β-Si3N4(0001) functionalized with 6.0 F/nm² and 6.0 NH/nm², recoil ejection of SiF from the surface, kick 50° from the outward normal at a random open azimuth to the group SiF as a whole, which has 3 Si-N bonds to the surface and whose Si lies 1.28 Å below the highest atom, 1.50 nm² cell at 0 K
functional: r2SCAN
mean silicon-nitrogen bond length to the surface before the kick: 1.71 Å
initial Si-F bond length within the group: 1.60 Å
initial net Bader charge of the group: 2.27 e
q(Si) of the kicked atom (Bader partitioning, before recoil): 3.13 e
pre-recoil average Bader net charge of the nitrogen atoms bonded to it: -2.20 e